Calculated properties

PET-MAD-S 1.6 (machine-learned potential) run on Na3PSe4 (space group Pmn21) finished: minimum optical phonon frequency ω_min at the Γ point (imaginary modes negative) = 15.45 cm⁻¹
DFT (r2SCAN) run on In2Al4P3As3 (space group P3m1), +2% biaxial strain in the (0001) plane finished: minimum optical phonon frequency ω_min at the Γ point (imaginary modes negative) = 38.51 cm⁻¹
rVV10 run on Se (space group C2/m), at 1 gigapascals finished: minimum optical phonon frequency ω_min at the Γ point (imaginary modes negative) = 64.55 cm⁻¹
DFT (r2SCAN) run on Cu2HgSnSe2Te2 (space group Fmm2) finished: minimum optical phonon frequency ω_min at the Γ point (imaginary modes negative) = 31.74 cm⁻¹
DFT-PBEsol run on Mg2ScPd3 (space group P4/mmm), -1.5% axial strain in the [110] direction finished: minimum optical phonon frequency ω_min at the Γ point (imaginary modes negative) = 87.36 cm⁻¹
vdW-DF-cx run on SrLaAg2Ge2 (space group P-3m1) (remark: doubtful: it relaxed to a cell whose proportions differ from the given one's by over 8%) finished: minimum optical phonon frequency ω_min at the Γ point (imaginary modes negative) = 47.43 cm⁻¹
DFT (r2SCAN) run on C38-type MnAlGe, at 15 gigapascals finished: minimum optical phonon frequency ω_min at the Γ point (imaginary modes negative) = 137.4 cm⁻¹
MACE-MPA-0 (machine-learned potential) run on Tl2PbI4 (space group C2/m) finished: minimum optical phonon frequency ω_min at the Γ point (imaginary modes negative) = 17.86 cm⁻¹